Simulation summary

Formula & Space group & System & Functional & ⁶⁹Ga quadrupole coupling constant [MHz] & Spin-up minus spin-down electron count in the atom's Voronoi cell [electrons] \\
\hline
wurtzite GaN & P63mc & Ca on Ga's site next to Si on Ga's site, charge +1, spin 1/2, about C1 symmetry, nucleus: Ga with 4 N at 1.92 to 1.98 Å, 1.98 Å from the atom with the most spin & r2SCAN on HSE06 geometries & 21.5 & -0.006 \\